LaMg2Ru (No. 63) by r2SCAN meta-GGA -> ρ_calc 5.17 g/cm3, ΔE vs. competing phases 29 meV atom⁻¹, cohesive energy E_c 3.60 eV/atom, D(E_F) 0.76 per eV per atom
La2S2Te (No. 122) by r²SCAN+rVV10 -> ρ_calc 5.58 g/cm3, ΔE vs. competing phases 120 meV atom⁻¹, cohesive energy E_c 5.65 eV/atom
Mg22SnTe24 (Amm2) by r2SCAN meta-GGA -> ρ_calc 3.84 g/cm3, ΔE vs. competing phases 19 meV atom⁻¹, cohesive energy E_c 3.02 eV/atom
O7Si2Tl6 (No. 147) by r2SCAN meta-GGA -> ρ_calc 7.11 g/cm3, ΔE vs. competing phases -67 meV atom⁻¹, cohesive energy E_c 4.48 eV/atom
Al2OSe2 (No. 166) by rev-vdW-DF2 -> ρ_calc 3.43 g/cm3, ΔE vs. competing phases 109 meV atom⁻¹
CTi3 (No. 166) by DFT (PBEsol) -> ρ_calc 4.64 g/cm3, ΔE vs. competing phases 26 meV atom⁻¹, D(E_F) 0.63 per eV per atom
As7Ba7Cu4KO32S (No. 6) by HSE06 hybrid DFT -> ρ_calc 4.30 g/cm3, ΔE vs. competing phases -2 meV atom⁻¹
RbZrTi4NbSi10As2 (Pmm2) by r2SCAN meta-GGA -> ρ_calc 4.67 g/cm3, ΔE vs. competing phases 35 meV atom⁻¹, cohesive energy E_c 5.03 eV/atom, D(E_F) 0.21 per eV per atom
CsN6Zr5 (No. 164) by r²SCAN+rVV10 -> ρ_calc 6.80 g/cm3, ΔE vs. competing phases 22 meV atom⁻¹, cohesive energy E_c 6.71 eV/atom, D(E_F) 0.24 per eV per atom
Bi4Hf3O18Rb7Ta (No. 6) by r2SCAN meta-GGA -> ρ_calc 6.68 g/cm3, ΔE vs. competing phases 52 meV atom⁻¹, cohesive energy E_c 5.09 eV/atom
STi (No. 187) by r2SCAN meta-GGA -> ρ_calc 4.47 g/cm3, ΔE vs. competing phases -125 meV atom⁻¹, cohesive energy E_c 5.45 eV/atom, D(E_F) 0.15 per eV per atom [expt.: STi (hexagonal, P63/mmc): density 4.46 g/cm³ (theoretical density)]
Ni2ThY2 (No. 12) by r2SCAN meta-GGA -> ρ_calc 7.47 g/cm3, ΔE vs. competing phases 4 meV atom⁻¹, cohesive energy E_c 5.02 eV/atom, D(E_F) 0.74 per eV per atom
Ac2S7Si2 (No. 14) by r2SCAN meta-GGA -> ρ_calc 4.61 g/cm3, ΔE vs. competing phases -3 meV atom⁻¹, cohesive energy E_c 5.01 eV/atom
AlH6KNi (No. 74) by r2SCAN meta-GGA -> ρ_calc 2.51 g/cm3, ΔE vs. competing phases 83 meV atom⁻¹, cohesive energy E_c 2.74 eV/atom
KZr5N5 (P4/nmm) by r²SCAN+rVV10 -> ρ_calc 4.81 g/cm3, ΔE vs. competing phases 193 meV atom⁻¹, cohesive energy E_c 6.62 eV/atom, D(E_F) 0.39 per eV per atom
BrClGeS (No. 33) by r2SCAN meta-GGA -> ρ_calc 2.91 g/cm3, ΔE vs. competing phases 6 meV atom⁻¹, cohesive energy E_c 3.07 eV/atom